Computed values

With PET-OMat-S (machine-learned potential), we obtain for Ga3Al2BAs6 (space group P3m1) an E_form of -0.2 eV atom⁻¹.